DFT results

PBEsol gives Fe substituting for Mn in stannite-type CuMn2InSe4 (space group I-42m) (1 in 8) a net spin magnetization integrated over the cell of 1 μ_B and a largest atomic spin magnetic moment of 3.996 μ_B.
r2SCAN predicts that Ga substituting for Si in SiO2 (space group I-42d) (1 in 16) has a net spin magnetization integrated over the cell of 1 μ_B and a largest atomic spin magnetic moment of 0.127 μ_B.
BEEF-vdW predicts that vanadium-site Lu (Lu_V) in YVO4 (space group I4_1/amd) (site fraction 1/6) has a net spin magnetization integrated over the cell of 2 μ_B and a largest atomic spin magnetic moment of 0.416 μ_B.
vdW-DF-cx predicts that Cd substituting for In in InGa5S6 (space group P3m1) (1 in 4) (remark: doubtful: the moment doesn't fit the electron count, so bands are partly filled on this k-mesh) has a net spin magnetization integrated over the cell of 0.899 μ_B and a largest atomic spin magnetic moment of 0.078 μ_B.
r2SCAN gives a neutral F interstitial in Cs2CdNiF6 (space group Fm-3m) (30-atom cell) (remark: not the ground state) a net spin magnetization integrated over the cell of 7 μ_B and a largest atomic spin magnetic moment of 1.883 μ_B.
r2SCAN+rVV10 gives a neutral V vacancy (site 1 of 3) in TiV3O8 (space group Pm) (24-atom cell) a net spin magnetization integrated over the cell of 1 μ_B and a largest atomic spin magnetic moment of 0.385 μ_B.
r2SCAN+rVV10 predicts that a neutral Mg vacancy defect (Vac_Mg) (site 1 of 2) in Mg2Cd4SeTe5 (space group Pmm2) (simulation box of 24 atoms) (remark: doubtful: the moment doesn't fit the electron count, so bands are partly filled on this k-mesh) has a net spin magnetization integrated over the cell of 1.752 μ_B and a largest atomic spin magnetic moment of 0.240 μ_B.
N12 gives Se-site Sb (Sb_Se) in MgCd3S2Se2 (space group Amm2) (site fraction 1/8) (remark: doubtful) a net spin magnetization integrated over the cell of 0.335 μ_B and a largest atomic spin magnetic moment of 0.065 μ_B.
LDA+U gives Hg substituting for Zn in CuZn2P2O8 (space group P-1) (1 in 4) a net spin magnetization integrated over the cell of 2 μ_B and a largest atomic spin magnetic moment of 0.677 μ_B.
PBEsol predicts that Zr-site Ni (Ni_Zr) in Th3P4-type Zr3N4 (site fraction 1/12) (remark: doubtful) has a net spin magnetization integrated over the cell of 1.399 μ_B and a largest atomic spin magnetic moment of 0.687 μ_B.
r2SCAN gives Zn-site Ga (Ga_Zn) (site 2 of 3) in Cd3Zn3Se5Te (space group P3m1) (site fraction 1/12) (remark: doubtful: the moment doesn't fit the electron count, so bands are partly filled on this k-mesh) a net spin magnetization integrated over the cell of 0.556 μ_B and a largest atomic spin magnetic moment of 0.141 μ_B.
r2SCAN predicts that Zr substituting for Te in TeO3 (space group R-3c) (1 in 8) has a net spin magnetization integrated over the cell of 2 μ_B and a largest atomic spin magnetic moment of 0.144 μ_B.
PBEsol gives F-site S (S_F) in Cs2KCuF6 double perovskite (site fraction 1/24) a net spin magnetization integrated over the cell of 8.989 μ_B and a largest atomic spin magnetic moment of 1.114 μ_B.
r2SCAN gives Al-site Zn (Zn_Al) in GdAlO3 perovskite (space group Pnma) (site fraction 1/8) a net spin magnetization integrated over the cell of 57 μ_B and a largest atomic spin magnetic moment of 6.928 μ_B.
BEEF-vdW gives B-site Cd (Cd_B) in CaB2N4H16 (space group C2/m) (site fraction 1/6) a net spin magnetization integrated over the cell of 1 μ_B and a largest atomic spin magnetic moment of 0.189 μ_B.
HSE06 gives Te substituting for Sb in BaMg2Sb2 (space group C2/c) (1 in 16) (remark: doubtful) a net spin magnetization integrated over the cell of 1 μ_B.
PBEsol+SOC gives Ge-site vanadium in Ge2As2Te5 (space group P-3m1) (site fraction 1/8) a net spin magnetization integrated over the cell of 2.953 μ_B, a largest atomic spin magnetic moment of 2.411 μ_B and a magnitude of the largest atomic orbital magnetic moment of 0.032 μ_B.
r2SCAN+D3(BJ) gives As substituting for S in Ag2Al2STe3 (space group C2) (1 in 4) a net spin magnetization integrated over the cell of 0.999 μ_B and a largest atomic spin magnetic moment of 0.238 μ_B.
r2SCAN gives a neutral I self-interstitial (I_i) in CsCaI3 (space group R-3c) (simulation box of 30 atoms) a net spin magnetization integrated over the cell of 1 μ_B.
r2SCAN+D3(BJ) gives Pd substituting for V in zircon-type ScVO4 (space group I41/amd) (1 in 8) a net spin magnetization integrated over the cell of 1 μ_B and a largest atomic spin magnetic moment of 0.306 μ_B.
r2SCAN+rVV10 predicts that O-site F (F_O) (site 4 of 4) in YLuTa2O8 (space group C2) (dopant: F, 12.5%) has a net spin magnetization integrated over the cell of 1 μ_B and a largest atomic spin magnetic moment of 0.565 μ_B.
PBEsol+U gives a neutral O vacancy defect (Va_O) in BaVAsO6 (space group P312) (simulation box of 27 atoms) a net spin magnetization integrated over the cell of 2 μ_B and a largest atomic spin magnetic moment of 0.961 μ_B.
r2SCAN+rVV10 gives Sn substituting for P in CsNaCuP (space group P21/m) (1 in 8) a net spin magnetization integrated over the cell of 0.996 μ_B and a largest atomic spin magnetic moment of 0.133 μ_B.
r2SCAN gives Mg-site Y (Y_Mg) in wurtzite-derived Mg2PN3 (site fraction 1/16) a net spin magnetization integrated over the cell of 1 μ_B.
PBEsol predicts that Zn-site Co (Co_Zn) in ilmenite-type ZnTiO3 (site fraction 1/8) has a net spin magnetization integrated over the cell of 3 μ_B and a largest atomic spin magnetic moment of 2.503 μ_B.
r2SCAN gives N-site C (C_N) (site 1 of 7) in Ga2Al5N7 (space group R3m) (dopant: C, 4.76%) (remark: doubtful) a net spin magnetization integrated over the cell of 1 μ_B and a largest atomic spin magnetic moment of 0.292 μ_B.
r2SCAN+rVV10 predicts that a neutral Sc vacancy defect (Vac_Sc) in Sc2Ga2GeO8 (space group C2/m) (simulation box of 26 atoms) has a net spin magnetization integrated over the cell of 3 μ_B and a largest atomic spin magnetic moment of 0.789 μ_B.
LDA predicts that Y-site Hf (Hf_Y) in Y6MoO12 (space group R-3) (site fraction 1/12) has a net spin magnetization integrated over the cell of 0.999 μ_B.
r2SCAN+rVV10 gives a neutral F vacancy (4-fold site) in AgNi2GaF8 (space group Cmmm) (24-atom cell) a net spin magnetization integrated over the cell of 7 μ_B and a largest atomic spin magnetic moment of 1.757 μ_B.
HSE06 gives Mo-site Ta (Ta_Mo) in CsScMo2O8 (space group P-3m1) (site fraction 1/6) a net spin magnetization integrated over the cell of 1 μ_B and a largest atomic spin magnetic moment of 0.633 μ_B.
HSE06 gives a neutral Mg vacancy defect (Vac_Mg) in K2MgSnTe4 (space group I-42m) (simulation box of 32 atoms) (remark: doubtful) a net spin magnetization integrated over the cell of 2 μ_B.
TPSS predicts that a neutral Mg vacancy in Mg2GeSi2O8 (space group C2/m) (26-atom cell) has a net spin magnetization integrated over the cell of 2 μ_B and a largest atomic spin magnetic moment of 0.699 μ_B.